{"formula": "interstitial H near the Al₂O₃/Al₀.₂₅Ga₀.₇₅N(0001) interface", "case": "5.1 Å into the amorphous Al2O3 from interface 1, the Ga face, (0001), of Al0.25Ga0.75N against Al2O3, bonded to 1 O at charge +1, bonded to 2 Al at charge -1", "xc": "DFT-r2SCAN", "remark": "one site in one model; a metastable level in HSE06; the H stays a proton, with its electrons on the stack's own atoms; its depth differs with its charge; the same calculation in HSE06 missed its lab check", "ε(0/-1) − E_VBM, Al₀.₂₅Ga₀.₇₅N [eV]": 0.93}